DFT-r2SCAN gives copper at the zinc position in Mg5Ag2Zn (No. 55) (on 1 of 4 sublattice sites) an a of 5.856 Å, a b-axis lattice constant of 11.16 Å, a cell length c of 4.582 Å, an average distance from the impurity site to the 8 nearest atoms of 2.749 Å and a relative variation of the volume per atom of -0.700 %.
MEAM (force field) gives the (100) surface of Co5NiAl6 (P2/m) (18.0 Å film) a specific surface energy of 1.62 J/m².
DFT-PBEsol gives neutral antisite tellurium on the lead sublattice (site 2 of 4) in Pb2SnS2Te (No. 156) (36-atom supercell, elemental reference states) a defect formation enthalpy ΔHf of 1.57 eV.
DFT-PBEsol predicts that the (10-10) surface of CaAuSb (P63mc) (16.1 Å film) has an IP of 3.97 eV.
DFT-r2SCAN predicts that the MnAl5(10-10) surface (No. 182) (thickness t = 12.4 Å) (remark: doubtful: it includes the strain energy of another functional's geometry) has a specific surface energy of 1.67 J/m².
PET-OMat-S (machine-learned potential) gives the (10-10) surface of Ni6Cu3Sn2Sb (P-3m1) (3.6 Å film) a specific surface energy of 1.43 J/m².
DFT-PBEsol predicts that CdHgZn6Te8 (No. 8) has a hole effective mass (harmonic mean over directions) of 0.191 m₀.
r2SCAN+rVV10 predicts that nickel at the indium position in InNbO4 (indium niobate) (No. 13) (on 1 of 4 sublattice sites) has a total magnetization of the cell of 3 Bohr magnetons and a highest spin magnetic moment among all atomic sites of 1.997 Bohr magnetons.
DFT-PBEsol predicts that a (101) film of Zr2Ge (about 10 Å thick, with Al for the outermost Ge) has a vacuum work function of 3.66 eV.
DFT-r2SCAN gives tin at the magnesium position in Ba3MgO (No. 221) (on 1 of 8 sublattice sites) an a of 5.578 Å, an average distance from the impurity site to the 12 nearest atoms of 3.868 Å and a relative variation of the volume per atom of -0.601 %.
HISS gives the (100) surface of HfNb6Mo2 (C2/m) (9.8 Å film) a theoretical Eg of 0.00 eV.
HISS predicts that MgCd3STe3 (No. 160) has a theoretical Eg of 1.67 eV.